We ran GGA-PBEsol on a (101)-oriented surface of Zr5RuFe4 (P4/mmm, tetragonal) (6.2 Å film) and found that its work function φ is 3.83 eV. When NbMnAs (P-62m, hexagonal) is calculated with r²SCAN (remark: not the ground state; doubtful), the minimum optical phonon frequency ω_min at the Γ point (imaginary modes negative) is 82.48 cm-1. We ran r²SCAN on a (100)-oriented surface of Rh3NiB2 (C2/m, monoclinic) (5.5 Å film) and found that its surface energy σ is 2.42 J/m². We ran PET-OMat-S+D3(BJ) (machine-learned potential) on Hg-site Zn (site 2 of 2) in ordered Cd0.5Hg0.5Te (P3m1, trigonal) (1 in 8) and found that its substitutional energy is -0.53 eV.